Computed values

Within optB88-vdW, the Hf3Ti3Ge2Si(10-10) surface [P-62m] (6.0 Å film) is found to have a density of states N(E) averaged over approximately EF ± 0.2 eV of 1.386 states/eV per atom. Within DFT-PBEsol, the (001) surface of Zr2NiCu [P21/m] (5.9 Å film) is found to have a density of states N(E) averaged over approximately EF ± 0.2 eV of 1.139 states/eV per atom.